DFT results

r²SCAN run on Cs1 Ir11 Li1 Sb2 Ti2 in #123 finished: shear modulus μ = 67 GPa, modulus of elasticity = 166 GPa
r²SCAN+rVV10 run on GdBi31O16Se32 in P4mm finished: shear modulus μ = 24 GPa, modulus of elasticity = 65 GPa
r²SCAN run on TiWC2 in R3m finished: shear modulus μ = 240 GPa, modulus of elasticity = 580 GPa
r²SCAN+rVV10 run on Bi2SF4 in C2/m finished: shear modulus μ = 27 GPa, modulus of elasticity = 72 GPa
r²SCAN+U+rVV10 run on Mn13Ge2I24 in P-3 finished: shear modulus μ = 10 GPa, modulus of elasticity = 26 GPa
r²SCAN run on B6 Br1 Cs2 K1 O10 in #8 finished: shear modulus μ = 36 GPa, modulus of elasticity = 92 GPa
r²SCAN run on Ag4 Al4 O18 Pd1 Si4 Sr1 in #141 finished: shear modulus μ = 10 GPa, modulus of elasticity = 29 GPa
r²SCAN run on ordered PdSb0.5AsP0.5 in #4 finished: shear modulus μ = 56 GPa, modulus of elasticity = 146 GPa